First-principles data

Formula	Space group	Functional	Remark	GeSiO<sub>4</sub>–SnSiO<sub>4</sub> mixing energy (F222 endmembers as reference) [meV per atom]
SnGeSi<sub>2</sub>O<sub>8</sub>	C2	DFT (PBE)	doubtful: the cell and its end members may not have kept one structure	-1.382